r2SCAN+rVV10 predicts that the (010) surface of CrB-type SrGe [Cmcm] has a surface energy σ of 0.53 J m⁻².